Calculated properties

Within r2SCAN+U, Co3 Cr1 La4 O12 [P-1, No. 2] is found to have a hole effective mass at 21 degrees from the crystallographic a direction of 2.4 m_0, a hole effective mass mh* at 21° from the b* axis of 4.8 m_0 and a hole band mass in a direction inclined at 2° to [001] of 17 m_0.

C11H11NOS2 [P-1, No. 2] was studied in r2SCAN+rVV10, where its hole effective mass at 3° from [1−10] equals 4.7 m_0, its hole effective mass at 14° from [110] equals 7.5 m_0 and its hole effective mass at 3° from the normal to the ab plane equals 40 m_0.

Within r2SCAN+rVV10, La1 S4 Tl2 Y1 [P2/m, No. 10] is found to have a hole effective mass mh* normal to the (001) plane of 0.25 m_0, a hole effective mass along [010] of 0.61 m_0 and a mh* along a of 0.61 m_0.

Bi1 Np1 Rb2 S4 [P2/m, No. 10] was studied in r2SCAN+rVV10, where its hole effective mass along [010] equals 4.3 m_0.

thallium tetrathiophosphate [Pnma, No. 62] was studied in r2SCAN+rVV10, where its hole effective mass along [010] equals 0.49 m_0, its mh* along a equals 1.6 m_0 and its effective mass of holes in the c direction equals 7.9 m_0.

K3 Nb2 O8 Sm1 [P-3m1, No. 164] was studied in r²SCAN, where its effective mass of holes in the a–b plane equals 4.9 m_0 and its effective mass of holes in the c direction equals 5.0 m_0.

Ba2 Cu1 O6 Te1 [C2/m, No. 12] was studied in r²SCAN, where its mh* along a equals 2.0 m_0, its hole effective mass along [010] equals 4.9 m_0 and its hole effective mass mh* normal to the (001) plane equals 31 m_0.

Within r²SCAN, Ca2 O4 Sr1 Zn1 [Cmcm, No. 63] is found to have an effective mass of holes in the c direction of 1.5 m_0, a mh* along a of 3.0 m_0 and a hole effective mass along [010] of 6.2 m_0.